* diamond cubic Si (Fd-3m), Ag on Si's site, charge +1, spin 1, about Cs symmetry, nucleus: Si with 4 Si at 2.35 to 2.36 Å, 6.79 Å from the atom with the most spin, mean of 5 alike: r2SCAN on HSE06 geometries (remark: the ground state is unsure) integrated spin magnetization in the atom's Voronoi volume 0.032 electrons
* amorphous In-Ga-Zn oxide (In:Ga:Zn = 1:4:1), O atom (neighbours Ga at 1.82 Å (which has 4 O), In at 2.17 Å (6 O), Ga at 2.24 Å (5 O); 3.92 Å from the defect) at an O vacancy (charge +2; the missing O was bonded to 2 Ga and 1 Zn; nearest metals Ga at 2.2 Å, Zn at 2.5 Å, Ga at 2.9 Å, Ga at 3.0 Å and Ga at 3.2 Å), 1 eV broadening, energy scale calibrated to ZnO's measured peak: r2SCAN with half a core hole (remark: such values missed their lab check; a learned potential made the glass; includes a lasting rearrangement of the glass) E_onset (O K-edge, σ = 0.25 Mb) 531.36 eV, E_centroid (O K-edge XAS, 528–548 eV) 538.63 eV, position of the 1st of 4 absorption peaks at the O K edge 532.5 eV, absorption peak position E_peak at the O K edge (peak 2 of 4) 534.8 eV, O K-edge absorption peak energy (3rd of 4 peaks) 538.4 eV, O K-edge XAS peak position (4th of 4 peaks) 543.0 eV
* aqueous Si-N bond scission in Si(NHSiH3)2(NH2)-NHSiH3 (a cluster representing silicon nitride) by H3PO4 in the presence of H3O⁺, 3 additional explicit water molecules, 1 M preassociated etchant, alternative associative pathway, not the lowest path found: r2SCAN-D4/SMD//B3LYP-D4 (remark: this method missed its lab check; rough, as a constrained structure stands in for a saddle; ωB97M-V's Si-N barriers are far below those from measured etch rates) maximum Gibbs energy rise from the reactants or any minimum to a later transition state at 25 °C 49.4 kJ mol⁻¹
* a single Hf adatom on monolayer MoTe2: r2SCAN+rVV10 (remark: this method missed its lab check on metal adatoms; the adatom is metastable, as it's lower once it enters or rearranges the surface) adsorption energy relative to the free atom (negative = bound) -2.144 eV